At the r2SCAN+rVV10 level, cubic GeBr2Cl2 in F-43m shows a net magnetization of 0.00 μB/atom.
At the DFT (r2SCAN) level, cubic RbRaYWO6 in F-43m shows a net magnetization of 0.00 μB/atom.
At the DFT (r2SCAN) level, tetragonal Be2SiS4 in I-4 shows a net magnetization of 0.00 μB/atom.
According to DFT (r2SCAN), tetragonal CsNi2P2 in I4/mmm has a net magnetization of 0.00 μB/atom.